DFT results

stannite Cu2CdSiTe4, V_{Si} defect
functional: r2SCAN+rVV10 with HSE06 band edges
unpaired electrons (charge -2): 2
unpaired electrons (charge -3): 1

ErPO4 (space group #141), N_{O} defect
functional: r2SCAN with HSE06 band edges
unpaired electrons (charge +1): 2
unpaired electrons (charge 0): 1
unpaired electrons (charge -1): 0.00

CsSm(CO3)2 (space group #15), V_{Cs} defect
functional: r2SCAN with HSE06 band edges
remark: further charges may be stable
unpaired electrons (charge 0): 1
unpaired electrons (charge -1): 0.00

NaSn2(PO4)3 (space group R-3c), Al on Sn's site
functional: r2SCAN with HSE06 band edges
remark: further charges may be stable
unpaired electrons (charge 0): 1
unpaired electrons (charge -1): 0.00

RbLiHfS3 (space group #63), Al_{Hf} defect
functional: r2SCAN with HSE06 band edges
unpaired electrons (charge +1): 0.00
unpaired electrons (charge 0): 1
unpaired electrons (charge -1): 0.00

AgAlSiSe4 (space group #82), P_{Si} defect
functional: r2SCAN+rVV10 with HSE06 band edges
unpaired electrons (charge +1): 0.00
unpaired electrons (charge 0): 1
unpaired electrons (charge -1): 0.00

CaCu2O4 (space group #88), Ca_{i} defect
functional: r2SCAN with HSE06 band edges
unpaired electrons (charge +2): 0.00
unpaired electrons (charge +1): 1
unpaired electrons (charge 0): 2

hexagonal Ga2S3 (space group P61), Zn on Ga's site, site 6a at 0.01 0.33 0
functional: r2SCAN with HSE06 band edges
remark: further charges may be stable
unpaired electrons (charge 0): 1
unpaired electrons (charge -1): 0.00

wurtzite ZnS (space group #186), Zn_{S} defect
functional: r2SCAN with HSE06 band edges
unpaired electrons (charge +2): 0.00
unpaired electrons (charge +1): 1
unpaired electrons (charge 0): 0.00
unpaired electrons (charge -1): 1

cubic Dy2O3, H_{O} defect
functional: r2SCAN with HSE06 band edges
unpaired electrons (charge +1): 0.00
unpaired electrons (charge 0): 1
unpaired electrons (charge -1): 0.00

hexagonal La2O3, W_{La} defect
functional: r2SCAN with HSE06 band edges
remark: further charges may be stable
unpaired electrons (charge +3): 0.00
unpaired electrons (charge +2): 1
unpaired electrons (charge 0): 1
unpaired electrons (charge -1): 2
unpaired electrons (charge -3): 0.00

Pb3ZrTi2O9 (space group Pmm2), Al on Ti's site
functional: r2SCAN with HSE06 band edges
remark: further charges may be stable
unpaired electrons (charge 0): 1
unpaired electrons (charge -1): 0.00

La3YO6 (space group #148), La_{Y} defect, site multiplicity 3, Wyckoff letter b, coordinates 0, 0, 0.5
functional: r2SCAN with HSE06 band edges
unpaired electrons (charge 0): 0.00
unpaired electrons (charge -1): 1

ordered Hf0.25Zr0.75O2 (space group #121), Hf_{i} defect
functional: r2SCAN with HSE06 band edges
remark: further charges may be stable
unpaired electrons (charge +4): 0.00
unpaired electrons (charge +3): 1
unpaired electrons (charge +2): 0.00
unpaired electrons (charge +1): 1
unpaired electrons (charge 0): 0.00

Hf3O3N2 (space group #8), Al_{Hf} defect, 2a position with (x, y, z) = (0, 0, 0)
functional: r2SCAN with HSE06 band edges
remark: further charges may be stable
unpaired electrons (charge 0): 1
unpaired electrons (charge -1): 0.00

pyrochlore Lu2Sn2O7, V_{Lu} defect
functional: r2SCAN with HSE06 band edges
unpaired electrons (charge -2): 1
unpaired electrons (charge -3): 0.00

Bi2Ti4O11 (space group C2/m), Ti vacancy, site 4i at 0.12 0 0.53
functional: r2SCAN with HSE06 band edges
remark: By its imaginary polar vibration the perfect crystal would distort at 0 K, and these numbers are for the undistorted form
unpaired electrons (charge +2): 0.00
unpaired electrons (charge +1): 1
unpaired electrons (charge 0): 2
unpaired electrons (charge -4): 0.00

BaHfN2 (space group #129), V_{Ba} defect
functional: r2SCAN with HSE06 band edges
remark: further charges may be stable
unpaired electrons (charge -1): 1
unpaired electrons (charge -2): 0.00

BeZnSi2P4 (space group #82), As_{Si} defect, Wyckoff 2d, x = 0, y = 0.5, z = 0.75
functional: r2SCAN with HSE06 band edges
unpaired electrons (charge +1): 0.00
unpaired electrons (charge 0): 1

ScPSe3S (space group #2), F_{S} defect
functional: r2SCAN+rVV10 with HSE06 band edges
unpaired electrons (charge +1): 0.00
unpaired electrons (charge 0): 1
unpaired electrons (charge -1): 0.00

orthorhombic BeSiN2, Fe_{Be} defect
functional: r2SCAN with HSE06 band edges
unpaired electrons (charge +2): 4
unpaired electrons (charge +1): 5
unpaired electrons (charge 0): 4
unpaired electrons (charge -1): 3
unpaired electrons (charge -2): 2

NbSeCl3 (space group #13), S_{Cl} defect, on the 4g position, fractional coordinates 0.25, 0.05, 0.8
functional: r2SCAN+rVV10 with HSE06 band edges
unpaired electrons (charge 0): 1
unpaired electrons (charge -1): 0.00

Y4Al2O9 (space group P21/c), Mg on Al's site, site 4e at 0.09 0.68 0.38
functional: r2SCAN with HSE06 band edges
unpaired electrons (charge +1): 0.00
unpaired electrons (charge 0): 1
unpaired electrons (charge -1): 0.00

MgCd3Se4 (space group P-43m), Li on Cd's site
functional: r2SCAN+rVV10 with HSE06 band edges
remark: further charges may be stable
unpaired electrons (charge 0): 1
unpaired electrons (charge -1): 0.00

ErMoO4Cl (space group C2/m), interstitial H
functional: r2SCAN with HSE06 band edges
unpaired electrons (charge +1): 0.00
unpaired electrons (charge 0): 1
unpaired electrons (charge -1): 0.00

WO(P2O7) (space group #12), H_{i} defect
functional: r2SCAN+rVV10 with HSE06 band edges
remark: further charges may be stable
unpaired electrons (charge +1): 0.00
unpaired electrons (charge 0): 1

Rb2Cd(SeO3)2 (space group R-3m), Li on Cd's site
functional: r2SCAN with HSE06 band edges
remark: further charges may be stable
unpaired electrons (charge 0): 1
unpaired electrons (charge -1): 0.00

CdBeTe2 (space group #122), V_{Be} defect
functional: r2SCAN+rVV10 with HSE06 band edges
remark: further charges may be stable
unpaired electrons (charge +2): 0.00
unpaired electrons (charge +1): 1
unpaired electrons (charge -1): 1
unpaired electrons (charge -2): 0.00

MgSiO3 (space group Pbca), Al on Si's site, site 8c at 0.2 0.03 0.84
functional: r2SCAN with HSE06 band edges
unpaired electrons (charge 0): 1
unpaired electrons (charge -1): 0.00

tetragonal PbTiO3 (space group P4mm), interstitial Mo
functional: r2SCAN with HSE06 band edges
remark: further charges may be stable
unpaired electrons (charge +6): 0.00
unpaired electrons (charge +5): 1
unpaired electrons (charge +2): 4

Mg8B5N10I (space group Imma), Li on Mg's site, site 8i at 0.2 0.25 0.03
functional: r2SCAN with HSE06 band edges
remark: further charges may be stable
unpaired electrons (charge 0): 1
unpaired electrons (charge -1): 0.00

LiInMo3O8 (space group P3m1), O vacancy, site 3d at 0.16 0.84 0.78
functional: r2SCAN with HSE06 band edges
unpaired electrons (charge +2): 0.00
unpaired electrons (charge +1): 1
unpaired electrons (charge 0): 0.00
unpaired electrons (charge -1): 1